Simulation summary

## clean (0001) facet of Co, reaction Ru(EtCp)2 → C14H17Ru* + H* (by C-H scission; Ru(EtCp)2 = bis(ethylcyclopentadienyl)ruthenium) at a full inhibitor layer of butanethiol (bound by BuSH → C4H9S* + ½ H2; 6.1 per nm²), less one molecule per cell,, 1.47 nm² surface unit cell
optB88-vdW//r²SCAN+rVV10 results
remark: not checked against measurements; an unconfirmed saddle
saddle-point energy relative to the isolated reactants: 0.81 eV
activation energy from the adsorbed state: 1.57 eV
shift of the transition-state energy by the inhibitor, inhibited less uninhibited surface, each at its best site: 1.26 eV

## clean TiN(100), bis(ethylcyclopentadienyl)ruthenium adsorbed on a full inhibitor layer of chlorotrimethylsilane (bound by SiMe3Cl → SiC3H9* + Cl*; 2.2 per nm²), 1.78 nm² surface unit cell
rev-vdW-DF2//r²SCAN+rVV10 results
remark: not checked against measurements
molecular ΔE_ads (negative for binding): -0.71 eV

## beta-Si3N4 (P63/m), interstitial Ti, charge +1, spin 3/2, about S6 symmetry, nucleus: Si with 4 N at 1.73 to 1.74 Å, 4.53 Å from the atom with the most spin, mean of 6 alike
DD-PBE0 on HSE06 geometries results
N↑ − N↓ in the atom's Voronoi cell: 0.003 electrons

## B on Se's site in free-standing monolayer 2H-MoSe2
r²SCAN+rVV10+SOC results
remark: such values missed their lab check
(+1/0) charge transition level above the VBM: -0.28 eV
donor ionization energy (+1/0): 1.74 eV
(+1/0) charge transition level relative to the vacuum level: -5.76 eV
acceptor ionization energy (0/-1): 0.55 eV
(0/-1) charge transition level below the CBM: 0.92 eV
(0/-1) charge transition level relative to the vacuum level: -4.93 eV